DFT results

At the DFT (r2SCAN) level, interstitial Cl in a non-crystalline In-Ga-Zn mixed oxide (In:Ga:Zn = 3:2:1 by moles of metal) (mean across sites, EF at CBM, reservoir ½Cl2) (remark: a learned potential made the glass; not checked against measurements) shows a formation energy (charge -1) of -0.49 eV.
At the optB88-vdW//rev-vdW-DF2 level, Ti(NH)I3* on N/Ti-terminated TiN(100) (remark: the same calculation in rev-vdW-DF2 missed its lab check) shows a formation energy (against Ti(s), HI(g), NH3(g) and H2(g)) of -7.77 eV.
At the optB88-vdW//rev-vdW-DF2 level, Al(CH3CH(CH2)CH3) adsorbed at the Al/Ni-terminated (110) face of NiAl (remark: the same calculation in rev-vdW-DF2 missed its lab check) shows a formation energy (against Al(s), CH4(g) and H2(g)) of 1.37 eV.
According to optB88-vdW//rev-vdW-DF2, CH2C(O)CHN(CH2)CH2O_ads on copper (111) (remark: the same calculation in rev-vdW-DF2 missed its lab check) has a formation energy (against CH4(g), H2O(g), NH3(g) and H2(g)) of 6.98 eV.
At the r2SCAN+rVV10//rev-vdW-DF2 level, PF2_ads on ruthenium (0001) (remark: the same calculation in rev-vdW-DF2 missed its lab check) shows a formation energy (against HF(g), PH3(g) and H2(g)) of -3.18 eV.
According to optB88-vdW//rev-vdW-DF2, CH3CHI_ads on rhodium (111) (remark: the same calculation in rev-vdW-DF2 missed its lab check; some starts fell apart, so it may be short-lived) has a formation energy (against CH4(g), HI(g) and H2(g)) of 1.96 eV.
At the rev-vdW-DF2 level, SiClN(CH3)2 on Si-terminated C54-TiSi2(111) (remark: this method missed its lab check) shows a formation energy (against CH4(g), NH3(g), SiH4(g), HCl(g) and H2(g)) of -0.20 eV.
At the r2SCAN+rVV10//rev-vdW-DF2 level, Co(PF3)3 adsorbed on Co/Si-terminated CoSi(100) (remark: the same calculation in rev-vdW-DF2 missed its lab check; some starts fell apart, so it may be short-lived; the slab's lower magnetic state isn't used) shows a formation energy (against Co(s), HF(g), PH3(g) and H2(g)) of -8.31 eV.
According to HISS, V_O near the SiO2/Si3N4 interface (interface 2, depth 0.2 Å into a-SiO2, first shell of 2 Si, Fermi energy at the a-Si3N4 VBM, molecular O2 as reference) (remark: one site in one model; not checked against measurements) has a formation energy (charge 0) of 4.81 eV.
According to DFT (r2SCAN), amorphous indium gallium oxide (1:1 In:Ga) with one O replaced by N (O site originally coordinated by two Ga (1.84, 1.85 Å) and one In (2.18 Å), Fermi level at the CBM, referenced to ½N2 and ½O2) (remark: a learned potential made the glass; not checked against measurements, and a related check on crystals missed; one site in one model) has a formation energy (charge +1) of 6.11 eV and a formation energy (charge -1) of 3.86 eV.
At the rev-vdW-DF2 level, SiBrCl* on Si-terminated NbSi2(10-12) (remark: this method missed its lab check) shows a formation energy (against HCl(g), SiH4(g), HBr(g) and H2(g)) of -2.28 eV.
According to DD-PBE0, O at an interstitial site in a-InGaZnO4 (site hosting a peroxide (O₂²⁻) unit at defect charge 0, one O lying 1.95 and 2.16 Å from two Ga, the other 1.99 Å from Zn and 2.03 Å from Ga, electron chemical potential at the CBM, ½O2 reference state) (remark: a learned potential made the glass; not checked against measurements, and a related check on crystals missed; one site in one model; includes a lasting rearrangement of the glass) has a formation energy (charge -2) of -1.41 eV.
According to DD-PBE0, F on O's site in amorphous In-Ga-Zn oxide (In:Ga:Zn = 1:1:4) (at an O site originally bonded to Zn at 1.91 Å, Zn at 1.95 Å, Zn at 1.96 Å, In at 2.18 Å, Fermi level at the conduction band minimum, against ½F2 and ½O2) (remark: a learned potential made the glass; not checked against measurements; one site in one model) has a formation energy (charge +1) of -0.56 eV.
At the hybrid DFT (HSE06) level, an O vacancy near the interface of amorphous Al2O3 on amorphous InGaZnO4 (3.8 Å into the amorphous InGaZnO4 from interface 1, at a site bonded to 3 Ga, Fermi level at the VBM of amorphous InGaZnO4, against O2 molecules) (remark: one site in one model; a nearby site is lower; a lower state of another sort isn't counted; not converged with the cell's size; a lower structure may be missing; not checked against measurements) shows a formation energy (charge +2) of -1.50 eV.
At the DFT (r2SCAN) level, interstitial O in a non-crystalline In-Ga-Zn mixed oxide (In:Ga:Zn = 2:1:2 by moles of metal) (at a site where it rests at charge 0 as a peroxide ion, with O bonded to Ga at 1.88 Å, Zn at 2.01 Å, and O bonded to In at 2.12 Å, Zn at 2.16 Å, In at 2.50 Å, Fermi level at the conduction band minimum, against ½O2) (remark: a learned potential made the glass; not checked against measurements, and a related check on crystals missed; one site in one model) shows a formation energy (charge 0) of 0.85 eV and a formation energy (charge -2) of -0.57 eV.
At the rev-vdW-DF2 level, HfNCl2* on Hf/N-terminated HfN(100) (remark: this method missed its lab check; the program warned about an electronic state) shows a formation energy (against Hf(s), HCl(g), NH3(g) and H2(g)) of -5.42 eV.
At the RPBE//rev-vdW-DF2 level, SiH3 adsorbed on Si-terminated NiSi2(111) precovered with 3.3 acac per nm² (1.54 nm² cell, acac: acetylacetonate) (remark: the same calculation in rev-vdW-DF2 missed its lab check on clean surfaces) shows a formation energy (against SiH4(g) and H2(g)) of 0.17 eV.
At the r2SCAN+rVV10//rev-vdW-DF2 level, CH3CH adsorption on Si-terminated MnP-type RhSi(011), axes ordered b < a < c (remark: the same calculation in rev-vdW-DF2 missed its lab check) shows a formation energy (against CH4(g) and H2(g)) of 1.55 eV.
According to HSE06 (relaxed in HSE06), self-trapped holes (a peroxide at charge +2) in amorphous In-Zn oxide (In:Zn = 1:5) (on atoms within a few Å of an O site at the top of the valence band, originally bonded to Zn at 1.94 Å, Zn at 1.99 Å, Zn at 2.03 Å, Zn at 2.06 Å, Fermi level at the conduction band minimum, against the perfect film) (remark: a learned potential made the glass; not checked against measurements, and a related check on crystals missed; one site in one model; includes a lasting rearrangement of the glass) has a formation energy (charge +2) of 3.24 eV.
At the RPBE//rev-vdW-DF2 level, CCCC* on Al/Ir-terminated IrAl(110) (remark: the same calculation in rev-vdW-DF2 missed its lab check) shows a formation energy (against CH4(g) and H2(g)) of 8.88 eV.
At the optB88-vdW//rev-vdW-DF2 level, W(CH2)(CH3)5 on Si-terminated tetragonal WSi2(112) (remark: the same calculation in rev-vdW-DF2 missed its lab check; some starts fell apart, so it may be short-lived) shows a formation energy (against W(s), CH4(g) and H2(g)) of 5.77 eV.
At the RPBE//rev-vdW-DF2 level, SiH2Br on the Sc/Si-terminated ScSi(010) surface (c < a < b setting) (remark: the same calculation in rev-vdW-DF2 missed its lab check; a bond is so stretched that an adsorbate may be little more than its pieces; some starts fell apart, so it may be short-lived) shows a formation energy (against SiH4(g), HBr(g) and H2(g)) of -1.92 eV.
At the DD-PBE0 level, amorphous gallium zinc oxide (2:1 Ga:Zn) with one O replaced by N (on a threefold O site with Ga neighbors at 1.87, 1.90 and 1.94 Å in the pristine host, Fermi energy at the conduction band edge, with respect to ½N2 and ½O2) (remark: a learned potential made the glass; not checked against measurements, and a related check on crystals missed; one site in one model) shows a formation energy (charge +1) of 7.01 eV and a formation energy (charge -1) of 2.28 eV.
According to RPBE//rev-vdW-DF2, BF_ads on molybdenum (111) (remark: the same calculation in rev-vdW-DF2 missed its lab check) has a formation energy (against BH3(g), HF(g) and H2(g)) of -2.12 eV.
According to optB88-vdW//rev-vdW-DF2, Al(CH3CH(CH2)CH3)3F adsorbed on the Al-terminated γ-TiAl(110) surface (remark: the same calculation in rev-vdW-DF2 missed its lab check) has a formation energy (against Al(s), CH4(g), HF(g) and H2(g)) of 4.03 eV.
According to hybrid DFT (HSE06), the Cl_O defect in amorphous In2O3 (O site with original O–In bond lengths of 2.09, 2.14, 2.21 and 2.27 Å, EF at the CBM, referenced to ½Cl2 and ½O2) (remark: a learned potential made the glass; not checked against measurements; one site in one model; a lower form of another sort isn't counted) has a formation energy (charge +1) of 1.70 eV.
At the optB88-vdW//rev-vdW-DF2 level, MoNI on Mo/N-terminated β-Mo2N(001) (remark: the same calculation in rev-vdW-DF2 missed its lab check) shows a formation energy (against Mo(s), HI(g), NH3(g) and H2(g)) of -1.65 eV.
At the RPBE//rev-vdW-DF2 level, adsorbed cyclo-CH2CH2CH2CH2CH on the (0001) surface of cobalt (remark: the same calculation in rev-vdW-DF2 missed its lab check) shows a formation energy (against CH4(g) and H2(g)) of 5.47 eV.
According to DFT (r2SCAN), nitrogen vacancy near the Si2N2O/Si(001) interface (0.4 Å into the Si from interface 2, at a site bonded to 3 Si, Fermi level at the VBM of Si, against N2 molecules) (remark: one site in one model; not checked against measurements) has a formation energy (charge +1) of 1.64 eV, a formation energy (charge 0) of 2.66 eV and a formation energy (charge -1) of 3.46 eV.
At the hybrid DFT (HSE06) level, O vacancy in amorphous In–Ga–Zn–O with a cation ratio In:Ga:Zn of 1:2:1 (mean over 6 sampled sites with 1 In + 2 Ga around O, Fermi level at the conduction band bottom, relative to ½O2) (remark: a learned potential made the glass; not checked against measurements) shows a formation energy (charge +2) of 3.39 eV.
According to DD-PBE0, the Cl_O defect in a-In-Ga-Zn-O with a cation ratio of In:Ga:Zn = 1:3:6 (parent site O, CN = 3: Ga 1.82 Å, Zn 1.87 Å, Zn 1.94 Å, Fermi level: CBM, references: ½Cl2, ½O2) (remark: a learned potential made the glass; not checked against measurements; one site in one model) has a formation energy (charge +1) of 2.66 eV.
According to rev-vdW-DF2, Ir(PF3)_ads on iridium (111) (remark: this method missed its lab check) has a formation energy (against Ir(s), HF(g), PH3(g) and H2(g)) of -1.50 eV.